First-principles data

compound & system & functional & remark & Cr 2p3/2 core-level binding energy (CLBE, from the surface's pre-adsorption vacuum level, aligned to one measured peak) [eV] \\
\hline
hydroxylated monoclinic HfO2 (-111) facet with 2.3 terminal OH and 2.3 μ-OH groups per nm² & Cr atom (bonded to 6 C) of intact adsorbed Cr(CO)6, coverage 0.76 per nm² & PBEsol ΔSCF on r2SCAN+rVV10 geometries & its lab check passed, but had no case like this; its calibration, in a metal, may not carry over; a bond of the surface opens; less sure for a transition metal in a compound & 579.88 \\